Pt2GeSi (Pm, No. 6) by PBEsol -> heat of formation -0.6 eV atom⁻¹